DFT results

Formula & Space group & Functional & Volume [Å³ per atom] \\
\hline
Lu$_3$BO$_6$ & Cmc2$_1$, #36 & r2SCAN+rVV10 & 11 \\